With LDA (VWN), we obtain for a sheet of PtS2 (space group P-3m1) (1 layer) (remark: doubtful) a hole effective mass (harmonic mean over directions) of 0.735 m_0.
With DFT-PBE, we obtain for the CoZrP2(100) surface (space group #129) (3.6 Å slab) a DOS within ~0.2 eV of EF of 0.475 states/eV per atom.
Calculations on cubic Rb2KCrF6 with PBEsol+U yield a total magnetic moment per atom of 0.30 μB per atom.
With r²SCAN+D3(BJ), we obtain for a sheet of Ga2TeSe (space group R3m) (2 layers) a cleavage energy of 0.27 J m-2.
Calculations on cubic Laves phase ScIr2 with r²SCAN+rVV10 yield a DOS within ~0.4 eV of EF of 0.733 states/eV per atom.
With DFT-r2SCAN, we obtain for the TaW(010) surface (space group #65) (11.5 Å slab) a DOS within ~0.2 eV of EF of 0.779 states/eV per atom.
With DFT-PBEsol, we obtain for a neutral Os-site vacancy (V(Os)) in TiOsP (space group #157) (calculated in a cell of 27 atoms) an average outward relaxation of the first-neighbor shell around the defect of -0.026 Å and a greatest distance moved by any host atom of 0.189 Å.
With HSE06@PBE, we obtain for the ordered Ga0.5Al0.5Sb(010) surface (space group #8) (6.6 Å slab) a computed direct gap Eg,dir of 0.879 eV.